Calculated properties

Task: estimate the hybrid DFT (HSE06) result for the point defect Sb_Si in beta-Si₃N₄ [P6₃/m] (net charge +1 e) (remark: its small supercell probably lowers the symmetry).
Answer: on-site force constant of Sb along the softest direction 35.3 eV/Å², middle eigenvalue of the on-site force-constant matrix of Sb 42.1 eV/Å² and Sb self-force constant along the stiffest principal axis 46.9 eV/Å²